Calculated properties

When orthorhombic InAu3O2 [#51] (+1.5% uniaxial strain along [001]) is calculated with DFT-r2SCAN, the longest distance from In to its first shell of neighbours is 2.386 Å and the mean transverse strain is -0.598 %.